Calculations on (Be, F) co-doped rutile TiO₂ with 1 Be replacing Ti and 2 F replacing O in 8 formula units (lowest-energy configuration in the search, zero-stress geometry, symmetry Cm) with DFT-PBEsol (remark: not checked against measurements) yield a lowest zone-center optical phonon (24-atom cell, no LO-TO splitting) of 72 cm-1 and a highest zone-center optical phonon (24-atom cell, no LO-TO splitting) of 919 cm-1.

Calculations on Ruddlesden-Popper Sr2HfO4 ((001) film at +2% biaxial strain, space group P42/ncm) with DFT-PBEsol (remark: not checked against measurements) yield a lowest zone-center optical phonon (28-atom cell, no LO-TO splitting) of 57 cm-1 and a highest zone-center optical phonon (28-atom cell, no LO-TO splitting) of 752 cm-1.

Calculations on TiO₂ (rutile) ((111)-oriented film, in-plane lattice constants fixed to those of MoO₂, space group C2/c) with DFT-PBEsol (remark: not checked against measurements) yield a lowest zone-center optical phonon (24-atom cell, no LO-TO splitting) of 65 cm-1 and a highest zone-center optical phonon (24-atom cell, no LO-TO splitting) of 781 cm-1.

Calculations on perovskite SrTiO₃:Zr (1 Zr_Ti per 4 f.u.) ((001)-oriented film under 0% biaxial strain, space group P1) with DFT-PBEsol (remark: not checked against measurements; for one orientation of the dopants) yield a lowest zone-center optical phonon (20-atom cell, no LO-TO splitting) of 36 cm-1 and a highest zone-center optical phonon (20-atom cell, no LO-TO splitting) of 813 cm-1.